First-principles data

Cd4HgS2Se3 (R3m) by HSE → calculated smallest direct gap 0.958 eV